| Compound | System | Method | Remark | Result |
|---|---|---|---|---|
| aqueous Si-N acid hydrolysis of Si(NHSiH3)(OH)2-NHSiH3 (SiN cluster model) with H3O⁺ | microsolvated by 3 extra waters, 1 mol/L etchant, associative route | ωB97M-V/C-PCM//B3LYP-D4 | this method missed its lab check | Gibbs energy change ΔG for forming the prereaction complex from the separated reactants at 25 °C 15.9 kJ mol⁻¹; ΔG of TS1 for Si-O bond formation at 25 °C with respect to the separate reactants 31.6 kJ mol⁻¹; Gibbs free energy of the first intermediate (adduct) relative to the separated reactants at 25 °C 27.9 kJ mol⁻¹; ΔG of the second intermediate vs. separated reactants (adduct, 25 °C) 47.9 kJ mol⁻¹; free energy of adduct intermediate IM3 with respect to the isolated reactants at 25 °C -13.3 kJ mol⁻¹; free energy of the product complex with respect to the isolated reactants at 25 °C -32.9 kJ mol⁻¹ |
| aqueous Si(CH3)(OH)2-NHSiH3 + HF2⁻ reaction (Si–N cleavage, SiCN cluster model) | microsolvated by 3 extra waters, 1 mol/L etchant, associative route | ωB97M-V/SMD//B3LYP-D4 | this method missed its lab check | Gibbs energy change ΔG for forming the prereaction complex from the separated reactants at 25 °C 17.0 kJ mol⁻¹; ΔG of TS1 for Si-F bond formation at 25 °C with respect to the separate reactants 63.0 kJ mol⁻¹; free energy ΔG of the reaction intermediate referenced to infinitely separated reactants (adduct, 25 °C) 10.3 kJ mol⁻¹; free energy of the product complex with respect to the isolated reactants at 25 °C -22.2 kJ mol⁻¹ |